First-principles data

With PBEsol+DMFT at 600 K, we obtain for ZnMnFe4O8 in F-43m a magnetic ions' share of the states at the poorer edge of that gap of 47 %. With PBEsol+DMFT at 600 K, we obtain for CrThO4 (chromium thorium oxide) in I41/amd (double counting: following, kelvin: 600) a magnetic ions' share of the states at the poorer edge of that gap of 68 %. With PBEsol+DMFT at 600 K, we obtain for K2MnCl5 in P4/mmm (double counting: following, kelvin: 600) a magnetic ions' share of the states at the poorer edge of that gap of 0.0 %. Calculations on CrO6TeTm in P-31c with PBEsol+DMFT at 600 K (remark: 4f levels left out) yield a magnetic ions' share of the states at the poorer edge of that gap of 54 %. Calculations on Cs2MnCl5 (cesium manganese chloride) in P4/mmm (double counting: following, kelvin: 600) with PBEsol+DMFT at 600 K yield a magnetic ions' share of the states at the poorer edge of that gap of 41 %.